Simulation summary

KFeHf$_{2}$O$_{6}$ (Amm2) by r2SCAN+rVV10 (remark: not the ground state) => harmonic average of the effective mass of holes over crystal directions 1.772 m_0, largest single-site spin moment (m$_{max}$) 4.030 μ_B
Zr$_{2}$PbP (P6$_{3}$/mmc) by PET-MAD-S 1.6 (machine-learned potential) => mean atomic volume 22.1 Å3/atom
Na$_{2}$SnBrI$_{3}$ (I4mm) by HSE => calculated E$_{g}$ (direct) 1.329 eV
Sc$_{4}$SiSe$_{3}$ (Cmmm) by GGA-PBEsol => lowest zone-centre optic mode frequency (negative when imaginary) 96.06 1/cm